Calculated properties

## Ga5RuY (P4/mmm), Ag at the Ru position, 1 out of 4
GGA-PBEsol results
substitution energy: 1.3 eV

## Al2MgO4 (I41/amd), Ge at the Mg position, 1 out of 4
GGA-PBEsol results
substitution energy: 5.4 eV

## As2Cd (I4122), Cu at the As position, 1 out of 16
r2SCAN+rVV10 results
substitution energy: 1.8 eV

## GeTi3 (I4/mmm), Bi at the Ge position, 1 out of 9
HSE results
substitution energy: 1.4 eV

## Tl2Pd3Se4 (Fmmm), In substituting for Tl, 1 in 8
r²SCAN results
substitution energy: 0.4 eV

## BiGe2ScSe5 (P3m1), Ag at the Ge position (site 2 of 2), 1 out of 8
rVV10 results
substitution energy: 0.3 eV

## rutile O2Sn (P42/mnm), Cu at the Sn position, 1 out of 8
r2SCAN+rVV10 results
substitution energy: 6.2 eV

## low-temperature orthorhombic CuLa2O4, P at the O position (6-fold site), 1 out of 16
r²SCAN results
substitution energy: 5.1 eV